Computed values

r²SCAN+SOC predicts that rhombohedral C3 Sb2 Ta5 (R-3m, rhombohedral) (remark: doubtful: it includes the strain energy of another functional's geometry) has an E_f of -0.40 eV atom⁻¹.
PBEsol gives monoclinic Cu1 Ni1 P2 Sr1 (C2, monoclinic) an E_f of -0.74 eV atom⁻¹.
PBEsol predicts that BeCd4Se3Te2 (Imm2) has an E_f of -0.45 eV atom⁻¹.
OFR2 predicts that monoclinic Ba2 Bi1 Nb1 O6 (C2/m, monoclinic) has an E_f of -2.60 eV atom⁻¹.